First-principles data

| crystal | system | functional | remark | BE(Br 3d5/2) relative to the Fermi edge with single-line experimental calibration [eV] |
|---|---|---|---|---|
| clean Si-Co-Si trilayer-terminated CoSi2(111) | Br atom (bonded to Ti; one of 2 alike) of intact adsorbed TiBr4, surface coverage 0.91 nm⁻² | PBEsol ΔSCF on r2SCAN+rVV10 geometries | its lab check passed, but had no case like this; partly dissociated, with a bond stretched by over 18%; at best metastable, as a reacted form is lower | 68.65 |